Simulation summary

With r²SCAN, we obtain for the 197Au Mössbauer resonance in orthorhombic Lu2Au (Pnma) a quadrupole splitting (QS) at the Au site of 2.47 mm/s, a Vzz(Au) of 20.8 ×10²¹ V/m² and an EFG asymmetry (Au) of 0.88.
With r2SCAN + spin-orbit coupling, we obtain for tetragonal LiTl2MnF6 (I4/mmm) a Mn orbital moment for magnetization along the a axis of -0.004 Bohr magnetons.
With r2SCAN with HSE06 band edges, we obtain for a titanium atom occupying an aluminum lattice site (Ti_Al) in ABW-type RbAlSiO4 (growth conditions most conducive to defect formation) a charge-state 0 formation energy (EF at the VB maximum) of 0.75 eV.
With r²SCAN, we obtain for the 193Ir Mössbauer spectrum of Zr2MnIr (P4/mmm) a quadrupole splitting (QS) at the Ir site of 1.83 mm/s, a Vzz(Ir) of 11.9 ×10²¹ V/m² and an EFG asymmetry (Ir) of 0.00.
With r²SCAN, we obtain for tetragonal Mn2CuAu9 (P4/mmm) an EFG asymmetry (Mn) of 0.18.
Calculations on a promethium atom occupying a zinc lattice site (Pm_Zn) in alpha-zinc pyrovanadate (growth conditions most conducive to defect formation) with r2SCAN with HSE06 band edges (remark: further charges may be stable) yield a defect formation energy E^f for a mid-gap Fermi level of 0.76 eV.
With r2SCAN shifted to the HSE06 gap, we obtain for tetragonal La2Co2O3Se2 (I4/mmm) a no(589 nm) of 2.42 and a real part of the refractive index for E ∥ c at 589 nm of 2.31.
Calculations on trigonal Sc3AuZn2 (P-3m1) with r²SCAN yield a Vzz(Au) of 4.26 ×10²¹ V/m², an EFG asymmetry (Au) of 0.00, an unsigned quadrupole coupling constant (QCC) of Au of 56.4 MHz, a frequency of the uppermost Au NQR line of 28.2 MHz, an EFG asymmetry (Zn) of 0.00 and an unsigned quadrupole coupling constant (QCC) of Zn of 0.121 MHz.
Calculations on the boron self-interstitial (B_i) in α-rhombohedral boron with r2SCAN with HSE06 band edges (remark: further charges may be stable) yield an ε(+1/0) − Ev of 1.05 eV, an Ec − ε(+1/0) of 1.05 eV, an ε(0/-1) − Ev of 1.61 eV and an Ec − ε(0/-1) of 0.49 eV.
Calculations on Zr2NiP2 (P63/mmc) with HSE06 + spin-orbit coupling yield a Seebeck coefficient along c at zero doping and T = 300 K of -7 μV/K.
Calculations on tetragonal FeNiZn (I4mm) with r2SCAN + spin-orbit coupling yield an iron orbital moment m_orb for S ∥ c of 0.060 Bohr magnetons, a Fe orbital moment for magnetization along the a axis of 0.054 Bohr magnetons and a Ni orbital moment for magnetization along the a axis of 0.029 Bohr magnetons.
Calculations on orthorhombic Sr2ZnRuO5 (Cmc21) with r²SCAN yield a Curie–Weiss temperature of -87 K.